amorphous Ga-Zn mixed oxide with a molar Ga-to-Zn ratio of 5:1, Ga atom (bonded to 4 O; to 5 O without the defect; 3.91 Å from the defect) at an O vacancy holding one H (charge -1; as H on metal; the missing O was bonded to 3 Ga; nearest metals Ga at 1.8 Å, Ga at 1.8 Å, Ga at 1.9 Å, Zn at 3.6 Å and Ga at 3.6 Å)
functional: HSE06 on r²SCAN geometries
remark: such values missed their lab check; a learned potential made the glass; metals trap two of the electrons
quadrupole coupling C_Q of ⁷¹Ga: -23.5 MHz

amorphous Ga-Zn mixed oxide with a molar Ga-to-Zn ratio of 1:1, Ga atom (bonded to 4 O; 3.80 Å from the defect) at an O vacancy holding two H (charge +2; as one H on metal and a hydroxyl; the missing O was bonded to 2 Ga and 1 Zn; nearest metals Ga at 1.8 Å, Zn at 2.2 Å, Ga at 2.9 Å, Zn at 3.1 Å and Ga at 3.2 Å)
functional: HSE06 on r²SCAN geometries
remark: such values missed their lab check; a learned potential made the glass
quadrupole coupling C_Q of ⁷¹Ga: -15.8 MHz

amorphous In-Ga mixed oxide with a molar In-to-Ga ratio of 3:1, Ga atom (bonded to 5 O at 1.87 to 2.00 Å), sample 8, generated by quenching, no defect introduced
functional: LAK on r²SCAN geometries
remark: such values missed their lab check; a learned potential made the glass
quadrupole coupling C_Q of ⁷¹Ga: 23.4 MHz

amorphous In-Ga mixed oxide with a molar In-to-Ga ratio of 1:5, Ga atom (bonded to 5 O; to 4 O without the defect; 3.93 Å from the defect) at an O vacancy (charge +2; the missing O was bonded to 3 Ga; nearest metals Ga at 1.8 Å, Ga at 1.9 Å, Ga at 3.3 Å, Ga at 3.5 Å and Ga at 3.6 Å)
functional: HSE06 on r²SCAN geometries
remark: such values missed their lab check; a learned potential made the glass; includes a lasting rearrangement of the glass
quadrupole coupling C_Q of ⁷¹Ga: 22.3 MHz